{"compound": "clean (001) surface of silicon with 2×1 periodicity", "system": "reaction GeH3CH3(g) → GeH2CH3* + H* (dissociative adsorption) at neighbouring atoms of two dimers in one row (bare Si and bare Si), periodic surface cell, 2.36 nm²", "method": "r2SCAN+rVV10", "d(Ge–Si) at the TS (bond formed) [angstrom]": 2.59, "d(H–Si) at the TS (bond formed) [angstrom]": 1.76, "TS bond length of the Ge–H bond that is cleaved [angstrom]": 1.80, "lower bound on the imaginary frequency of the transition state [cm-1]": 459}